compound	symmetry	system	measured	theory	remark	computed energy band gap [eV]
rhombohedral NaLi2BiCl6	R3, #146	constrained to the NaLi2BiBr6 lattice	-	HSE	-	5.0
trigonal Hg6SSeTe4	P3m1, #156	constrained to the Cd6SSeTe4 lattice	-	LDA	-	0.0
In2TeS	Pmn21	+1% uniaxial strain along [001]	-	r²SCAN	-	1.4
SnPtS4	Imma	on the lattice of SnPtSe4	-	evGW0@r2SCAN	-	2.0
hexagonal TaNiSi	P-62m, #189	constrained to the ZrNiSi lattice	-	r²SCAN	-	0.0
gamma-TiCu	-	(110) biaxial strain, ε = -3%	-	HSE	-	0.0
orthorhombic ScGa2N3	Cmc21, #36	-	-	GGA-PBEsol	-	2.4
rhombohedral CsNa2Au3Bi2	R-3m, #166	-	-	LDA	doubtful: the gap is so narrow that the bands may be crossed or inverted	0.1
tetragonal TiTa2Sb	P42/mmc, #131	constrained to the TiV2Sb lattice	-	HSE	-	0.0
BC8 Si	-	(111) biaxial strain, ε = +0.5%	unstrained Si (BC8, Ia-3): band gap = 0.03 eV (direct)	GFN1-xTB (tight binding)	-	0.0
monoclinic In2TiF6	C2/m, #12	-	-	optB88-vdW	doubtful: it relaxed to a cell whose proportions differ from the given one's by over 8%	1.8
tetragonal LaYH4	P4/nmm, #129	SL with (m, n) = (2, 2)	-	LDA	-	0.0